First-principles data

At the r²SCAN ΔSCF on r²SCAN+rVV10 geometries level, a surface Al atom (bonded to 5 O, and to N of the adsorbate; 1.9 Å below the adsorbate-free surface's top heavy atom) beside intact adsorbed HNEtMe on a-Al2O3 functionalized with OH at 7.2 groups/nm² (adsorption density 0.90 nm⁻²) (remark: one small patch, and a learned potential made the glass; the surface is metastable, as it has a lower form; its calibration, in a metal, may not carry over) shows a core-level Al 2p3/2 binding energy (from the vacuum level of the adsorbate-free surface, calibrated to one measured line) of 79.66 eV.